First-principles data

barium cyanate [R-3c], 600 K
functional: DFT (r2SCAN)
upper cut-off frequency enclosing 50% of the integrated spectral thermal conductivity κ(ω): 42 cm-1
upper cut-off frequency enclosing 90% of the integrated spectral thermal conductivity κ(ω): 109 cm-1